compound, system, functional, energy difference ΔE with respect to the unstrained lattice [meV atom⁻¹], mean in-plane stress σ_∥ (positive = tensile) [GPa]
petříčekite (copper diselenide), +1.6% biaxial strain in the (001) plane, PET-MAD-S 1.6 (machine-learned potential), 3.315, 1.644